[r2SCAN with HSE06's shift] a-Sn–Al–In–O (14.8 at.% Sn, 12.2 at.% Al, 10 at.% In and 63 at.% O) (remark: a learned potential made the glass): theoretical Tauc gap energy ET = 2.82 eV, n(633 nm) = 1.966
[r2SCAN with HSE06's shift] a-GeAsSeS (atomic ratio Ge:As:Se:S = 5:24:66:5) (remark: a learned potential made the glass; this method failed a lab check: Tauc gap, between like materials): theoretical Tauc gap energy ET = 1.64 eV
[r2SCAN+rVV10] a-Y–Ta–Zr–O (16.6 at.% Y, 9 at.% Ta, 9 at.% Zr and 65.4 at.% O) (remark: a learned potential made the glass): mass per unit volume = 6.253 g cm⁻³, Young's modulus = 118 GPa, avg. CN of cations = 6.33, mean bond length ⟨d⟩ = 2.183 Å, energy of formation ΔEf = -3.61 eV/atom
[r²SCAN] a-GeSiS (atomic ratio Ge:Si:S = 50:11:39) (remark: a learned potential made the glass): DC dielectric constant = 12.8
[r2SCAN+rVV10] a-Al–Sc–O (20 at.% Al, 20 at.% Sc and 60 at.% O) (remark: a learned potential made the glass): mass per unit volume = 3.457 g cm⁻³, Young's modulus = 129 GPa, avg. CN of cations = 5.14, mean bond length ⟨d⟩ = 1.973 Å, energy of formation ΔEf = -3.51 eV/atom
[r2SCAN+rVV10] a-La–Al–O–N (38.4 at.% La, 5.2 at.% Al, 38.3 at.% O and 18 at.% N) (remark: a learned potential made the glass): mass per unit volume = 5.918 g cm⁻³, Young's modulus = 72.4 GPa, avg. CN of cations = 5.53, mean bond length ⟨d⟩ = 2.413 Å, energy of formation ΔEf = -2.84 eV/atom
[r2SCAN with HSE06's shift] a-Ta–Hf–O (19 at.% Ta, 11.2 at.% Hf and 69.8 at.% O) (remark: a learned potential made the glass): theoretical Tauc gap energy ET = 4.77 eV, n(633 nm) = 2.086
[r2SCAN with HSE06's shift] a-GeTeSeS (atomic ratio Ge:Te:Se:S = 33:37:20:10) (remark: a learned potential made the glass): n(1550 nm) = 3.314